{"formula": "interstitially incorporated La in amorphous Si4O5N2", "case": "charge state +1, E_F at midgap, averaged over the lowest-energy site of each cell", "xc": "HSE06 on r2SCAN geometries", "remark": "not checked against measurements; a learned potential made the glass", "solution energy relative to an isolated La atom [eV]": -6.63}
{"formula": "Si2W", "sg": "I4/mmm", "case": "Ca_W", "xc": "optB86b-vdW on r2SCAN geometries", "remark": "not checked against measurements; may not be converged with the cell's size", "heat of solution of calcium (references: bulk Ca and bulk W) [eV]": 3.32}
{"formula": "interstitially incorporated Be in amorphous Hf41Si11N48", "case": "inserted into the largest voids, then relaxed, average over sites", "xc": "RPBE on r2SCAN geometries", "remark": "not checked against measurements; a learned potential made the glass", "heat of solution relative to bulk Be [eV]": 0.35}
{"formula": "interstitially incorporated La in amorphous Ta2N", "case": "inserted into the largest voids, then relaxed, average over sites", "xc": "r2SCAN", "remark": "not checked against measurements; a learned potential made the glass; an estimate, as the glass settled further at some sites", "heat of solution relative to bulk La [eV]": 1.22}
{"formula": "NbSi2", "sg": "P6222", "case": "Sc_Si", "xc": "PBEsol on r2SCAN geometries", "remark": "not checked against measurements", "heat of solution of scandium (references: bulk Sc and bulk Si) [eV]": 1.49}
{"formula": "HfN", "sg": "Fm-3m", "case": "interstitial Ge", "xc": "r2SCAN", "remark": "not checked against measurements; it pushes an atom of N off its site", "dissolution energy of Ge, referenced to bulk Ge [eV]": 8.58}
{"formula": "AlMo3", "sg": "Pm-3n", "case": "Li_Mo", "xc": "optB86b-vdW on r2SCAN geometries", "remark": "not checked against measurements", "heat of solution of lithium (references: bulk Li and bulk Mo) [eV]": 1.75}
{"formula": "extra lead atom in CH2-bridged organosilicate glass (SiCOH) with a CH2 bridge fraction of 0.25", "case": "defect charge 0, energetically preferred site of each cell, arithmetic mean over cells", "xc": "PBEsol on r2SCAN geometries", "remark": "not checked against measurements; the glass is a bond-switching model", "heat of solution relative to bulk Pb [eV]": 2.22, "solution energy relative to an isolated Pb atom [eV]": -1.13}